Within r2SCAN, with a core hole, ScAl2Te4 (R-3m) (element: Te) is found to have a mean Te 3d5/2 binding energy with a core hole of 573.65 eV and a range of the Te 3d5/2 binding energies over the sites of 0.77 eV.
Within r2SCAN, with a core hole, MgAl2Te4 (R-3m) (element: Te) is found to have a mean Te 3d5/2 binding energy with a core hole of 572.65 eV and a range of the Te 3d5/2 binding energies over the sites of 1.27 eV.